formula & space group & case & method & DOS near EF (about ±0.2 eV) [states/eV per atom] & strain energy Es [meV/atom] & longitudinal stress in uniaxial tension (+) or compression (−) [GPa] \\
\hline
C5NbTa2Ti2 & R3m & under uniaxial strain of -2.25% in the [0001] direction, other dimensions fixed & GGA-PBEsol & 0.317 & 9.534 & -12.89 \\